First-principles data

formula  symmetry  functional  result
Cs2TiTe3  Cmcm  r2SCAN+rVV10  nearest-neighbour Ti–Te distance 2.58 Å; nearest-neighbour Cs–Te distance 3.79 Å
ferrous bromide  C2/m  r2SCAN+U+rVV10  nearest-neighbour Fe–Br distance 2.63 Å
ScAgRbCl5  C2/c  r2SCAN+rVV10  nearest-neighbour Sc–Cl distance 2.46 Å; nearest-neighbour Ag–Cl distance 2.56 Å; nearest-neighbour Rb–Cl distance 3.22 Å
Ir2PtTe6  C2/m  r2SCAN+rVV10  nearest-neighbour Ir–Te distance 2.61 Å; nearest-neighbour Pt–Te distance 2.69 Å
Cu2Ca3Si4  C2/m  r²SCAN  nearest-neighbour Cu–Si distance 2.29 Å; nearest-neighbour Ca–Si distance 3.14 Å
SrPtCu4  P-6m2  r²SCAN  closest Cu–Cu contact distance 2.52 Å; nearest-neighbour Pt–Cu distance 2.57 Å; nearest-neighbour Sr–Pt distance 3.02 Å
In2La6ON  Fm-3m  r2SCAN+rVV10  nearest-neighbour La–N distance 2.52 Å; nearest-neighbour La–O distance 2.56 Å; nearest-neighbour La–In distance 3.60 Å
Al2MgBa6  Immm  r²SCAN  closest Al–Al contact distance 2.63 Å; nearest-neighbour Ba–Al distance 3.57 Å; nearest-neighbour Ba–Mg distance 3.82 Å
Fe2CoPdN  P4/mmm  r²SCAN  nearest-neighbour Co–N distance 1.88 Å; nearest-neighbour Fe–N distance 1.93 Å; nearest-neighbour Fe–Pd distance 2.70 Å
Na2UO3(TeO3)  R3  r²SCAN  nearest-neighbour Te–O distance 1.99 Å; nearest-neighbour U–O distance 2.00 Å; nearest-neighbour Na–O distance 2.31 Å
NpMgCl6  R-3  r2SCAN+rVV10  nearest-neighbour Mg–Cl distance 2.51 Å; nearest-neighbour Np–Cl distance 2.61 Å
AlPtSr  Pbcm  r²SCAN  nearest-neighbour Pt–Al distance 2.55 Å; nearest-neighbour Sr–Pt distance 3.21 Å